Computed values

When monoclinic Ca2RhGeSn (space group C2/m) is calculated with HSEsol, the DOS within ~0.2 eV of EF is 0.311 states/eV per atom.

We ran HSE06 on the (11-20) surface of SrLaTeSe (space group R3m) (8.8 Å film) and found that its DOS within ~0.2 eV of EF is 0.426 states/eV per atom.

We ran LDA on a (100) film of Ag2Sn (about 7 Å thick, with Zr for the outermost Sn) (remark: doubtful) and found that its DOS within ~0.2 eV of EF is 0.800 states/eV per atom.

When a (110) thin film of V3W6Cr2 (~8 Å thick, indexed on the ordered crystal's axes, outermost Cr replaced by Mn) is calculated with r2SCAN, the DOS within ~0.2 eV of EF is 0.742 states/eV per atom, the spin polarization near EF is 7.46 % and the maximum local spin moment is 4.000 μ_B.

We ran MGGAC on the (10-11) surface of Pd2Te3 (space group R-3c) (5.8 Å film) and found that its DOS within ~0.2 eV of EF is 0.589 states/eV per atom.

We ran r2SCAN on monoclinic NbPd (space group C2/m) and found that its DOS within ~0.2 eV of EF is 0.714 states/eV per atom and its ⟨vF⟩ is 4.270 10⁵ m/s.

When IrNiSi (space group F-43m) is calculated with PBEsol, the DOS within ~0.2 eV of EF is 0.410 states/eV per atom, the ⟨vF⟩ is 7.076 10⁵ m/s, the isotropic shear modulus μ (Hill approximation) is 82.36 GPa, the polycrystalline Young's modulus (Hill) is 221.0 GPa, the elastic tensor component C11 is 376.1 GPa and the elastic tensor component C12 is 161.3 GPa.

When the monoclinic Au4Cu5Zn (010) surface (space group C2/m) (t_film = 7.7 Å) is calculated with PBEsol, the DOS within ~0.2 eV of EF is 0.330 states/eV per atom.